{"formula": "melt-quenched amorphous InGaZnO4 (quench rate 270 K/ps)", "case": "O atom (bonded to 2 In and 1 Zn; 3.39 Å from the defect) at an O vacancy (charge 0; the missing O was bonded to 1 In and 3 Zn; nearest metals In at 1.4 Å, Zn at 1.7 Å, Zn at 2.1 Å, Zn at 2.4 Å and Ga at 3.7 Å)", "xc": "HSE06 on r2SCAN geometries", "remark": "such values missed their lab check; a learned potential made the glass", "¹⁷O quadrupolar coupling constant C_Q [MHz]": 4.56}